monoclinic ZrO$_2$ (No. 14), hafnium–germanium defect pair (Hf$_{Zr}$–Ge$_{Zr}$), charge -2, atom: O with 1 Ge at 2.03 Å, 1 Zr at 2.05 Å and 1 Hf at 2.07 Å, 2.0 Å from the defect by HSE06 ΔSCF on r²SCAN geometries (remark: such values missed their lab check) -> oxygen 1s core-electron binding energy minus its value at the same site in the defect-free lattice -0.42 eV, O 1s BE shift referenced to the mean over O sites in the pristine host -0.67 eV
clean GaN(10-10) surface, surface Ga atom (bonded to 3 N, and to F of the adsorbate; 0.1 Å below the adsorbate-free surface's top heavy atom) beside intact adsorbed MoF6, adsorbed at an areal density of 1.01/nm² by r²SCAN+rVV10 -> shortest Ga-N bond distance 1.84 Å, largest bond length d(Ga–N) 1.94 Å, r(Ga_surf–F_ads) 1.95 Å
4H-SiC(000-1) terminated by one H per top-layer C atom, after adsorption of 12.2 O nm⁻², reaction H2O(g) → O(surface) + H2(g), 0.98 nm² surface cell by r²SCAN+rVV10 (remark: this method missed its lab check on metals; a rebuilt layer, which a real surface needn't reach; on the hexagonally stacked one of this polytype's two terraces) -> cumulative average reaction energy up to this coverage, starting from zero -0.77 eV
a free-standing (111) film of 5 cation layers cut from non-polar orthorhombic (Pbcn) Hf0.5Zr0.5O2, indexed on a 4.9 × 5.7 × 5.2 Å cell, Hf and Zr in alternate planes, with 2 × (O replaced by NH) on each face per 48 Å² cell by one-shot HSE06 on r²SCAN+rVV10 orbitals and geometries (remark: not checked against measurements; it may have no barrier to the lower form; sensitive to the arrangement of H; only metastable; the k-mesh can miss a band edge) -> EA (bulk band edge, higher-vacuum-level surface) 1.49 eV, E$_{ea}$ relative to the bulk conduction-band edge (face with the lower vacuum energy) 1.36 eV
rutile SnO2 (P42/mnm), Au on Sn's site, net spin 1 μB at charge 0 and 2 μB at charge -1 by DD-r²SCAN (remark: the spin is unsure; such barriers missed their lab check, and real ones can be far lower) -> electron capture barrier E$_b$ (classical, CCD, initial charge state q = 0) 0.00 eV, nonradiative electron capture barrier in the Marcus approximation, charge state 0 before capture 0.00 eV, Marcus-theory energy barrier to hole capture, initial charge -1 0.69 eV
Si$_{0.5}$Ge$_{0.5}$(100)-(2×1):Cl (one Cl per dimer atom), etch step (*Si)2SiCl2 + HCl(g) → (*Si)SiCl3 + *SiH (HCl breaking the Si-Si back bond; once the site has reacted with 1 HCl), reacting Si initially bonded to two Cl (2.06, 2.07 Å) and two Si (2.36, 2.38 Å), breaking the 2.38 Å bond, cell area 1.22 nm² by HSE06-D3(BJ)//r²SCAN+rVV10 (remark: not checked against measurements; includes the strain of a crowded layer; one random arrangement of the alloy; other bonds change too) -> E$_{rxn}$ (product minus isolated reactants) 0.89 eV
a-In-Zn-O (cation ratio In:Zn = 2:1), O atom (neighbours In at 2.06 Å (which has 5 O), In at 2.09 Å (6 O), In at 2.15 Å (6 O)), melt-quench model no. 7, without defects, 1 eV smearing, energy calibration from the experimental ZnO peak position by LAK with a full core hole on r²SCAN geometries (remark: such values missed their lab check; a learned potential made the glass) -> photon energy at which the O K-edge absorption cross section first reaches 0.25 Mb 531.33 eV, absorption-weighted mean photon energy ⟨E⟩ at the O K edge from 528 to 548 eV 538.29 eV, O K-edge XANES peak energy (peak 1 of 3) 533.6 eV, photon energy of O K-edge absorption peak 2 of 3 541.4 eV, oxygen K-edge NEXAFS peak position (3rd peak out of 3) 544.7 eV
zinc indium gallium oxide ZnInGaO$_4$ (No. 160), substitutional calcium impurity at the gallium site (Ca$_{Ga}$), ordered host, 1×10²⁰ defects per cm³ in charge state -1, at 300 K, within the RTA, excluding free-carrier scattering by r²SCAN + T-matrix and Boltzmann transport (remark: this method missed its lab check on dopants that give free carriers; the defect's scattering is probably a little low; the real, disordered material conducts heat much less well) -> mean free path below which phonons carry 50% of the heat 200 nm
a-InGaZnO (In:Ga:Zn = 2:1:2), H atom (neighbours Ga at 1.56 Å (which has 4 O), Ga at 1.86 Å (4 O); nearest O at 2.24 and 2.51 Å) at an O vacancy with one H 2.9 Å away (charge -1; as H on metal; the missing O was bonded to 2 Ga and 1 Zn; the metals nearest to the vacant site are In at 2.1 Å, In at 2.1 Å, Zn at 2.2 Å, Zn at 3.3 Å and Ga at 3.4 Å) by LAK on r²SCAN geometries (remark: such values missed their lab check, which had only other elements; a learned potential made the glass; it may ionize in a larger cell; metals trap two of the electrons, and in HSE06 such forms are almost never as stable as charge +1; includes a lasting rearrangement of the glass) -> electric quadrupole coupling constant C_Q of the ²H nucleus 0.087 MHz, electric-field-gradient (EFG) asymmetry η 0.24
titanium boride TiB$_2$ (No. 191), substitutional osmium impurity at the titanium site (Os$_{Ti}$) by DFT-r2SCAN -> net Bader charge of osmium 0.17 e, Os magnetic moment 0 μB, relaxation volume -0.5 Å³, closest Os-B contact 2.39 Å, closest Os-Ti contact 3.03 Å
a single Pd adatom on Ir(111) by transition-state theory on RPBE with r²SCAN+rVV10's prefactor (remark: the same calculation in r2SCAN+rVV10 missed its lab check on barriers) -> hopping rate per path in the easiest direction at 25 °C 3.3e+09 s⁻¹, hopping rate per path in the easiest direction at 100 °C 1.2e+10 s⁻¹, hopping rate per path in the easiest direction at 250 °C 5e+10 s⁻¹
gallium phosphide GaP, oxygen–magnesium defect pair (O$_{P}$–Mg$_{Ga}$), charge -1, spin 1/2, about Cs symmetry, nucleus: Ga with 4 P at 2.35 to 2.36 Å, 3.87 Å from the atom with the most spin, mean of 2 alike by DFT-HSE06 (remark: the isotropic part lacks core polarization) -> gallium-69 hyperfine parameter along the principal axis of weakest coupling 133 MHz, ⁶⁹Ga principal hyperfine coupling constant (second largest in magnitude) 136 MHz, largest-magnitude principal value of the ⁶⁹Ga hyperfine tensor 153 MHz
Si, tin–gold defect pair (Sn$_{Si}$–Au$_{Si}$), most stable geometry for each charge state by DFT-HSE06 (remark: the spin is unsure) -> (+1/0) charge transition level above the VBM at -1.5% hydrostatic volume change 0.341 eV, (+1/0) charge transition level above the VBM at +1.5% hydrostatic volume change 0.338 eV, defect level (+1/0) above E$_v$ with -2% biaxial strain in the (001) plane, in the energetically preferred orientation 0.346 eV, defect level (+1/0) above E$_v$ with +2% biaxial strain in the (001) plane, in the energetically preferred orientation 0.153 eV, Fermi level above E$_V$ at which the stable charge state changes between +1 and 0, for the lowest-energy defect orientation at -1% strain under uniaxial stress along [110] 0.260 eV, Fermi level above E$_V$ at which the stable charge state changes between +1 and 0, for the lowest-energy defect orientation at +1% strain under uniaxial stress along [110] 0.315 eV
a-InGaZnO (In:Ga:Zn = 5:1:6), 13 O atoms (those within 4 Å of the defect) at an O vacancy holding one H (charge -1; as H on metal; the missing O was bonded to 3 In and 1 Ga; nearest metals In at 2.2 Å, In at 2.6 Å, Ga at 2.7 Å, In at 2.8 Å and In at 3.3 Å) by DFT-r2SCAN (remark: not checked against measurements; a learned potential made the glass; it may ionize in a larger cell; metals trap two of the electrons, and in HSE06 such forms are almost never as stable as charge +1; without the cell's charged background, about 0.2 eV higher per unit of positive charge) -> average O 1s XPS binding-energy shift (initial-state approximation, referenced to the same atoms without the defect) -0.04 eV
otherwise hydrogen-terminated InN(0001) 2×2 surface with nitrogen adatoms, reaction C2H5* + H* → C2H6(g) (recombinative desorption) at an adatom and the nearest rest atom (N-C2H5 and In-H), 1.30 nm² surface cell by r²SCAN+rVV10 -> d(C–H) at the TS (bond formed) 1.85 Å, R(N-C) in the transition-state geometry, bond broken 2.43 Å, R(In-H) in the transition-state geometry, bond broken 1.90 Å, lower bound on the imaginary vibrational wavenumber of the transition state 874 cm-1
palladium silicide Pd$_2$Si (No. 189), solute Sn atoms, Δμ$_i$ ≤ 0 and vacancy E$_f$ ≥ 0 as the only bounds on the rich limits, no limits from other compounds by DFT-r2SCAN (remark: this method missed its lab check; this route is in doubt) -> equilibrium activation energy Q for diffusion via Pd vacancies in the Pd-rich limit, measured from its lowest-energy site 5.67 eV, Si-rich equilibrium activation enthalpy of diffusion via V_Pd, with its most stable site as the zero of energy 1.53 eV
free-standing (-111) slab of monoclinic (P21/c) ZrO$_2$ with 6 cation layers, 2 H$_2$O per face per 44 Å² cell, 2 Y_Zr and 1 O vacancy, surface-layer dopants by r²SCAN+rVV10 (remark: not checked against measurements) -> average bond-vector distortion on doping, cation layer 1 counted from the dopant side 0.37 Å, average bond-vector distortion on doping, cation layer 2 counted from the dopant side 0.08 Å, average bond-vector distortion on doping, cation layer 3 counted from the dopant side 0.03 Å, average bond-vector distortion on doping, cation layer 4 counted from the dopant side 0.02 Å, average bond-vector distortion on doping, cation layer 5 counted from the dopant side 0.01 Å, average bond-vector distortion on doping, cation layer 6 counted from the dopant side 0.00 Å
hexagonal GeO$_2$, substitutional fluorine impurity at the oxygen site (F$_{O}$), total spin moment of 0 μB in the +1 charge state and 1 μB in the 0 charge state by HISS (remark: one charge is never the lowest (negative U); this method missed its lab check) -> ε(1+/0) − E$_v$ 5.55 eV, E$_c$ − ε(1+/0) 1.36 eV
reaction Mo((CH3)3CN)2(N(CH3)2)2(g) + 2 SiH3CH3(g) → MoSi2(s) + 2 (CH3)3CNH2(g) + 2 CH3NCH2(g) + C2H4(g) + 3 H2(g) by RPBE//rev-vdW-DF2 (remark: this method missed its lab check, putting depositions too far uphill) -> ΔE$_{rxn}$ (electronic) 0.68 eV, free energy change of the reaction at 200 °C, 1 bar of each gas -2.60 eV, free energy change of the reaction at 300 °C, 1 bar of each gas -3.23 eV, free energy change of the reaction at 400 °C, 1 bar of each gas -3.86 eV
NaTaO$_3$ perovskite, (110) film at +2% biaxial strain, space group Pna21, pseudocubic axes a ≤ b by DFT (LDA) (remark: not checked against measurements; functionals disagree on how polar it is) -> mean Ta polar displacement ⟨u$_a$⟩ 0.000 Å, site-averaged Ta polar displacement δ$_b$ 0.000 Å, average c-axis polar displacement of tantalum atoms 0.027 Å
Al,Ta co-doped antipolar orthorhombic Pbca ZrO$_2$ with 6.25% Al and 6.25% Ta on the cation sites, in-plane cell vectors of the polar phase's (001) plane scaled by 0% biaxial strain, own orientation of lowest energy, one special quasi-random Zr$_{28}$Al$_2$Ta$_2$O$_{64}$ cell by HSE06 on r²SCAN+rVV10 geometries (remark: not checked against measurements) -> calculated band-gap energy (counting any defect levels) 5.18 eV
diamond (C), vacancy–nitrogen defect pair (V$_{C}$–N$_{C}$), total spin moment of 2 μB in the -1 charge state and 1 μB in the -2 charge state by HSE06 + one-dimensional multiphonon theory (remark: from an extrapolated curve; other routes probably dominate; such values missed their lab check badly, and real capture can be far faster) -> σ$_n$(T = 300 K) for direct multiphonon capture of an electron at a defect of charge -1 6e-20 cm², σ$_n$(T = 150 K) for direct multiphonon capture of an electron at a defect of charge -1 5.8e-21 cm², σ$_n$(T = 450 K) for direct multiphonon capture of an electron at a defect of charge -1 2e-19 cm², direct multiphonon electron capture coefficient at 300 K for the defect in charge state -1 1e-12 cm³/s, E$_a$ of the electron capture cross section around 300 K, defect initially in charge state -1 0.08 eV
single H trapped at an O vacancy in amorphous In–Ti–O with an In:Ti cation ratio of 5:1, mean over sites, E$_F$ = E$_{CBM}$, vs. ½O$_2$ and ½H$_2$ by DD-PBE0 (remark: a learned potential made the glass; not checked against measurements; single trapped electrons weren't searched, and may be lower in hybrids; some of its traps are shallow in r2SCAN, and may ionise in a larger cell; at some sites another trap is over 1 eV lower) -> charged-state formation energy (q = -1) 4.26 eV
indium phosphide InP, gallium interstitial (Ga$_{i}$), at the energy minimum of the migration path by DFT-PBEsol (remark: the same calculation in r2SCAN missed its lab check) -> relaxation volume in charge state +3 with the Fermi level at the valence band maximum 26.2 Å³, relaxation volume at charge +3, Fermi level at the bottom of the conduction band 64.7 Å³